First-principles data

Within GFN1-xTB (tight binding), ordered Si0.5Ge0.5 (space group P-6m2) (+0.5% biaxial strain in the (0001) plane) is found to have an E_strain of 0.585 meV atom⁻¹ and an average in-plane stress (σxx + σyy)/2 (tensile > 0) of 0.791 GPa.